Calculated properties

optB88-vdW gives Hf3STe3Se2 [P1] (remark: doubtful: it includes the strain energy of another functional's geometry) an E_mix (ref. Hf3SSe5 and Hf3STe5, both R3) of 6.198 meV/atom.
r2SCAN+D3(BJ)+SOC predicts that triclinic Hf3STe2Se3 [P1] (remark: doubtful: it includes the strain energy of another functional's geometry) has an E_mix (ref. Hf3SSe5 and Hf3STe5, both R3) of 7.205 meV/atom.